Simulation summary

Rb$_{4}$PdO$_{2}$ [R$\bar{3}$m] by HSE → theoretical band gap 2.30 eV